DFT results

Calculations on the gas-phase dissociative electron attachment e⁻ + SeO2(OH) → SeO(OH)⁻ + O with B2GP-PLYP-D3(BJ)//ωB97X-D3(BJ) (remark: not checked against measurements) yield a thermochemical threshold energy at 0 K of 1.03 eV.

With DFT (LDA), we obtain for monoclinic (P21/c) Hf0.5Zr0.5O2 with Y on 6.25% of the cation sites and Ta on 6.25% of the cation sites (clamped to the polar phase's (001) plane at -2% biaxial strain, in its own lowest orientation, one quasi-random Hf14Zr14Y2Ta2O64 cell) (remark: not checked against measurements) a shortest edge of the pseudocubic cell of 4.907 Å, a middle edge of the pseudocubic cell of 5.098 Å and a longest edge of the pseudocubic cell of 5.316 Å.

Calculations on one N atom replacing one O atom in amorphous In-Ga-Zn oxide (In:Ga:Zn atomic ratio 10:1:1) (charge -1, as a nitride ion, with N bonded to In at 2.05 Å, In at 2.09 Å, In at 2.14 Å, In at 2.32 Å) with DFT-r2SCAN (remark: a learned potential made the glass) yield a highest harmonic wavenumber of the defect's atoms, with the host held of 709 cm-1 and a Bader charge of that N of -1.52 e.

Calculations on MoSe2 (4 layers, AbA/BaB/AcA/CaC polytype) (sites lettered from the bottom, anions in capitals) with rev-vdW-DF2 with spin-orbit coupling (remark: not checked against measurements) yield a valence band maximum relative to the vacuum above (at Γ) of -5.250 eV, a share of the valence band maximum on layer 1 from the bottom of 5 %, a share of the valence band maximum on layer 2 from the bottom of 31 %, a share of the valence band maximum on layer 3 from the bottom of 50 %, a share of the valence band maximum on layer 4 from the bottom of 14 % and a conduction band minimum relative to the vacuum above (at 0.56 of the way from Γ to K) of -4.340 eV.

With DFT-PBEsol, we obtain for an anatase TiO2/ZrO2 (100) superlattice (1 and 1 cation planes in turn, stress-free, space group P21/m, the ideal anatase cell's axes) (remark: the same calculation in r2SCAN+rVV10 missed its lab check) a soft-mode frequency along a of 162 cm-1, a soft-mode frequency along b of 50 cm-1, a soft-mode frequency along c of 295 cm-1, a soft-mode share of the ionic permittivity along a of 0.10, a soft-mode share of the ionic permittivity along b of 0.23 and a soft-mode share of the ionic permittivity along c of 0.10.

Calculations on an O atom (bonded to 2 In and 2 Zn; 2.62 Å from the defect) at interstitial H (charge -1; as H on metal; nearest metals In at 1.8 Å, Zn at 1.9 Å, In at 2.3 Å, Ga at 2.5 Å and Zn at 3.4 Å) in amorphous In-Ga-Zn oxide (In:Ga:Zn = 5:1:3) with LAK on r2SCAN geometries (remark: such values missed their lab check; a learned potential made the glass; usually not the lowest form at this charge) yield a quadrupole coupling C_Q of ¹⁷O of 2.33 MHz.

With r2SCAN+rVV10, we obtain for wurtzite-type AlN with magnesium substituted on 8.33% and silicon on 8.33% of the cation sites ((0001) film at 0% biaxial strain, one quasi-random Al40Mg4Si4N48 cell, single domain) (remark: not checked against measurements) a piezoelectric constant e33 of 1.49 C/m², a piezoelectric constant e31 of -0.59 C/m², a piezoelectric constant e15 of -0.32 C/m² and a piezoelectric constant e31,f of a clamped film of -1.03 C/m².

Calculations on the gas-phase dissociative ionization e⁻ + RhCp(C2H4) → Rh(C2H4)⁺ + Cp + 2 e⁻ with B2GP-PLYP-D3(BJ)//ωB97X-D3(BJ) (remark: not checked against measurements) yield a thermochemical threshold energy at 0 K of 10.69 eV.

Calculations on the reaction Zn(TMEDA)* + 2 Cl* → Zn vacancy + ZnCl2(TMEDA)(g) (TMEDA = tetramethylethylenediamine) at a top Zn atom (originally bonded to 4 Cl) on ZnCl2(100) (δ polymorph) (1.82 nm² cell) with RPBE//r2SCAN+rVV10 (remark: not checked against measurements) yield a desorption energy of the etch product of -0.25 eV.

Calculations on a surface Ga atom (bonded to 5 O; 1.9 Å below the surface's top heavy atom; one of 4 alike) of β-phase Ga2O3 (010) facet with a hydroxyl layer of 5.8 terminally bound and 5.8 bridge-bonded OH per nm² with HSE06 ΔSCF on r2SCAN+rVV10 geometries (remark: its lab check passed, but had no case like this; its calibration, in a metal, may not carry over) yield a core-level Ga 2p3/2 binding energy (from the vacuum level, calibrated to one measured line) of 1122.76 eV.

Calculations on the aqueous equilibrium [CdCl3(H2O)3]⁻ + Cl⁻ ⇌ [CdCl4]²⁻ + 3 H2O with DLPNO-CCSD(T)/CBS//B3LYP-D4 plus ωB97M-V/SMD solvation with no outer waters (remark: the same calculation in ωB97M-V/SMD missed its lab check; the method's mean absolute error on like measurements is 9.5 log units) yield a log10 of the binding constant at 25 °C of 12.4.

With scalar-relativistic CCSD(T), we obtain for an isolated system of one neutral phosphorus atom and one neutral barium atom (lowest electronic state found, classical scattering by the repulsive part of the potential, by centre-of-mass energy) (remark: not checked against measurements; less sure, as one determinant describes the pair poorly) a momentum-transfer cross section (at 100 eV) of 4.77 Å² and a momentum-transfer cross section (at 300 eV) of 2.78 Å².